DFT results

r2SCAN meta-GGA gives cubic GaInAgLa (F-43m) a lattice constant a of 7.188 Å, a density of 7.713 g/cm³, a mean distance to the nearest neighbour of 3.113 Å and a shortest distance between two atoms of 3.113 Å.
r2SCAN meta-GGA gives a Sn dopant on an In site in tetragonal Al4InP5 (I-4m2) (1 in 5) a lattice constant a of 3.926 Å, a lattice constant c of 27.85 Å, a mean distance from the doped site to its 4 nearest neighbours of 2.522 Å and a change in volume per atom of -0.163 %.
r2SCAN meta-GGA gives Li substituting for Ti in Ti2AlN (P63/mmc) (1 in 16) a lattice constant a of 2.980 Å, a lattice constant c of 13.60 Å, a mean distance from the doped site to its 3 nearest neighbours of 2.101 Å and a change in volume per atom of 0.076 %.
r2SCAN meta-GGA gives Li substituting for Cu in TaIrCu4 (F-43m) (1 in 16) a lattice constant a of 6.701 Å, a mean distance from the doped site to its 6 nearest neighbours of 2.319 Å and a change in volume per atom of -0.481 %.
r2SCAN meta-GGA gives a Fe dopant on a Cu site in tetragonal SnCuAg2Se4 (I-4) (1 in 4) a lattice constant a of 5.988 Å, a lattice constant c of 11.48 Å, a mean distance from the doped site to its 4 nearest neighbours of 2.407 Å and a change in volume per atom of 0.962 %.
r2SCAN meta-GGA gives W substituting for Nb (14-fold site) in Nb8V (I4/mmm) (6.25% W) a lattice constant a of 9.792 Å, a lattice constant c of 3.264 Å, a mean distance from the doped site to its 14 nearest neighbours of 2.986 Å and a change in volume per atom of -0.747 %.
HSE06 hybrid DFT gives orthorhombic GeSi2 (Pmna) a lattice constant a of 3.898 Å, a lattice constant b of 11.70 Å, a lattice constant c of 5.500 Å, a density of 3.410 g/cm³, a mean distance to the nearest neighbour of 2.370 Å and a shortest distance between two atoms other than H of 2.356 Å.
r2SCAN meta-GGA predicts that rhombohedral Al7P5As2 (R3m) has a lattice constant a of 3.914 Å and a lattice constant c of 67.11 Å.
r2SCAN meta-GGA gives In substituting for Hf in SrCaHf2O6 (Imm2) (1 in 6) a lattice constant a of 5.762 Å, a lattice constant b of 8.063 Å, a lattice constant c of 5.749 Å, a mean distance from the doped site to its 6 nearest neighbours of 2.138 Å and a change in volume per atom of 0.623 %.
r2SCAN meta-GGA predicts that a substitutional P atom in cubic C (Fd-3m) (1 in 32) has a lattice constant a of 3.618 Å, a mean distance from the doped site to its 4 nearest neighbours of 1.714 Å and a change in volume per atom of 4.698 %.
r2SCAN meta-GGA predicts that Hf3C2O (C2/m) has a lattice constant a of 10.85 Å, a lattice constant b of 3.250 Å, a lattice constant c of 9.212 Å, a density of 13.04 g/cm³, a mean distance to the nearest neighbour of 2.245 Å and a β of the conventional cell of 115.5 °.
r2SCAN meta-GGA gives an Au dopant on a Cu site in tetragonal CuNb4Si (P4/mcc) (1 in 4) a lattice constant a of 6.261 Å, a lattice constant c of 5.034 Å, a mean distance from the doped site to its 10 nearest neighbours of 2.699 Å and a change in volume per atom of 1.779 %.
r2SCAN meta-GGA predicts that Ta4Ir5Zn (P4/mmm) has a lattice constant a of 2.901 Å, a lattice constant c of 18.33 Å, a density of 18.84 g/cm³, a mean distance to the nearest neighbour of 2.735 Å and a shortest distance between two atoms of 2.644 Å.
r2SCAN meta-GGA gives orthorhombic GaSc4N5 (Immm) a lattice constant a of 3.152 Å, a lattice constant b of 4.495 Å, a lattice constant c of 15.67 Å, a density of 4.780 g/cm³, a mean distance to the nearest neighbour of 2.207 Å and a shortest distance between two atoms of 2.176 Å.
r2SCAN meta-GGA predicts that InAl5PAs5 (P1) has a lattice constant a of 4.042 Å, a lattice constant b of 8.072 Å and a lattice constant c of 9.028 Å.
r2SCAN meta-GGA gives tetragonal Cu2La2O5 (P4_2/m) a lattice constant a of 6.632 Å and a lattice constant c of 5.556 Å.